Simulation summary

| Formula | Space group | System | Theory | NQCC of ¹¹⁵In [MHz] | Integrated spin magnetization in the atom's Voronoi volume [electrons] |
|---|---|---|---|---|---|
| bixbyite In2O3 | Ia-3 | substitutional Mo impurity at the In site adjacent to F at an interstitial site, charge 0, spin 1, on the In site with 6 O at a mean 2.19 Å, about C1 symmetry, nucleus: In with 6 O at 2.11 to 2.21 Å, 3.41 Å from the atom with the most spin | r2SCAN on HSE06 geometries | 178 | 0.007 |